Calculations on molybdenum replacing tungsten adjacent to a selenium monovacancy in 2H-WSe₂ (space group P6₃/mmc) (2H polytype, at the measured lattice, charge 0, atom: Se with 1 Mo at 2.49 Å and 2 W at 2.49 Å, 2.5 Å from the defect) with HSE06 ΔSCF on r2SCAN geometries (remark: such values missed their lab check, which had only other elements) yield a Se 3d XPS chemical shift relative to the defect-free host of -0.12 eV.

With PBEsol ΔSCF on r2SCAN geometries, we obtain for S on Si's site next to Se on Si's site in diamond cubic Si (space group Fd-3m) (charge 0, atom: Se with 3 Si at 2.41 to 2.42 Å, part of the defect) (remark: such values missed their lab check, which had only other elements; one k-point can split like atoms by about 0.3 eV; less sure, as charge may have moved towards the hole) a Se 3d core-level shift with respect to Se_Si in the 0 charge state of -0.46 eV.

With HSE06 ΔSCF on r2SCAN geometries, we obtain for selenium replacing oxygen in monoclinic InGaZnO₄ (space group P2/m) (Ga and Zn ordered in rows, charge +2, on the O site with 2 Ga at 1.90 Å and 2 Zn at 1.99 to 2.34 Å, atom: Se with 1 O at 1.84 Å, 1 Zn at 2.32 Å and 2 Ga at 2.41 to 2.42 Å, part of the defect) (remark: such values missed their lab check, which had only other elements) a Se 3d core-level shift with respect to Se_O in the 0 charge state of 2.99 eV.

With PBEsol ΔSCF on HSE06+D3(BJ) geometries, we obtain for a Se atom (bonded to 3 W at 2.52 to 2.56 Å; 3.0 Å from the defect's centre; 1.8 Å into the monolayer WSe2 from the interface) at a Se vacancy (charge -2; 1.6 Å into the monolayer WSe2 from the interface) in a stack of amorphous HfO2 on monolayer WSe2 (remark: atoms' shifts narrowly missed their lab check; one small model of the interface) a core-level Se 3d binding-energy shift (relative to the mean line inside the monolayer WSe2 without the defect) of -0.67 eV, an initial-state part of the Se 3d shift (relative to the mean line inside the monolayer WSe2 without the defect) of -0.68 eV and a final-state (screening) part of the Se 3d shift (relative to the mean line inside the monolayer WSe2 without the defect) of 0.01 eV.